DFT results

| formula | space group | system | functional | remark | ²⁷Al Fermi contact coupling A_iso [MHz] | ²⁷Al anisotropic hyperfine constant b (A∥ = a + 2b) [MHz] |
|---|---|---|---|---|---|---|
| wurtzite aluminum nitride | P6₃mc | Ca_Al–V_N pair, charge +1, spin 1/2, about Cs symmetry, nucleus: Al with 3 N at 1.82 to 1.85 Å, with the most spin, mean of 2 alike | DD-PBE0 on HSE06 geometries | the isotropic part lacks core polarization | 83.7 | 16.2 |
| α-alumina | R3̄c | point defect Auᵢ, charge 0, spin 1/2, about C1 symmetry, nucleus: Al with 5 O at 1.79 to 1.95 Å, 2.28 Å from the atom with the most spin | DD-PBE0 on HSE06 geometries | this charge is never the stable one; the isotropic part lacks core polarization | 141 | 8.69 |